Simulation summary

crystal & symmetry & system & theory & remark & result \\
\hline
bare amorphous InGaZnO4 & - & C atom (in a molecule with no bond to the surface; bonded to H and 3 F) of intact adsorbed CHF3, coverage 0.86 per nm² & r2SCAN ΔSCF on r2SCAN+rVV10 geometries & not checked against measurements; one small patch, and a learned potential made the glass & initial-state part of the C 1s shift (relative to C bonded to H and 3 F in gaseous CHF3) 0.80 eV \\
α-quartz SiO2 & P3221 & C on Si's site next to interstitial H, charge +1, atom: C with 3 O at 1.28 to 1.29 Å, part of the defect & r2SCAN ΔSCF & such values missed their lab check & initial-state contribution to the C 1s core-level shift relative to substitutional C on the Si site in charge state 0 1.23 eV \\
alpha-aluminum(III) oxide & No. 167 & O vacancy adjacent to a C substitutional on O ($\mathrm{V_{O}}$–$\mathrm{C_{O}}$), charge 0, atom: C with 4 Al at 1.87 to 1.99 Å, part of the defect & r2SCAN ΔSCF & such values missed their lab check & initial-state contribution to the C 1s core-level shift relative to substitutional C on the Al site in charge state +1 -10.99 eV \\
bare Ru(0001) & - & C atom (in C8H8O2Ru; bonded to H, 2 C and Ru; one of 4 alike) of reacted tricarbonyl(1,3-cyclohexadiene)ruthenium (split into C8H8O2Ru (on Ru) and CO (on Ru)), coverage 0.99 per nm² & r2SCAN ΔSCF on r2SCAN+rVV10 geometries & not checked against measurements; other products may be lower & initial-state part of the C 1s shift (relative to C bonded to H, 2 C and Ru in gaseous Ru(chd)(CO)3, 1.43, 1.51 and 2.22 Å from its heavy neighbours, after adding the adsorbate-free surface's work function) 0.87 eV \\
Mo(110) surface with a 1/2 ML (2×1) oxygen overlayer in threefold sites & - & C atom (bonded to 3 H and Si; one of 3 alike) of intact adsorbed SiHMe3, 0.89 nm⁻² coverage & r2SCAN ΔSCF on r2SCAN+rVV10 geometries & not checked against measurements; at best metastable, as a reacted form is lower & initial-state part of the C 1s shift (relative to C bonded to 3 H and Si in gaseous SiHMe3, after adding the adsorbate-free surface's work function) 1.04 eV \\
clean TiN(100) & - & C atom (bonded to 3 H and Al, and to Ti of the surface; one of 2 alike) of intact adsorbed AlMe3, 0.86 nm⁻² coverage & r2SCAN ΔSCF on r2SCAN+rVV10 geometries & not checked against measurements & initial-state part of the C 1s shift (relative to C bonded to 3 H and Al in gaseous AlMe3, after adding the adsorbate-free surface's work function) -0.14 eV \\
bare Cu(111) & - & C atom (bonded to 3 H and P; one of 3 alike) of intact adsorbed PMe3, coverage 1.14 per nm² & r2SCAN ΔSCF on r2SCAN+rVV10 geometries & not checked against measurements & initial-state part of the C 1s shift (relative to C bonded to 3 H and P in gaseous PMe3, after adding the adsorbate-free surface's work function) 1.57 eV \\
aminated monoclinic HfO2(001), with 3.8 bridging NH2 and 3.8 bridging OH per nm² & - & C atom (in C5H7O2; bonded to O and 2 C; one of 2 alike) of reacted acetylacetone (enol) (split into C5H7O2 (on Hf) and H (on N)), coverage 0.95 per nm² & r2SCAN ΔSCF on r2SCAN+rVV10 geometries & not checked against measurements; the surface is metastable, as it has a lower form; other products may be lower & initial-state part of the C 1s shift (relative to C bonded to O and 2 C in gaseous Hacac, 1.25, 1.43 and 1.50 Å from its heavy neighbours) 0.69 eV \\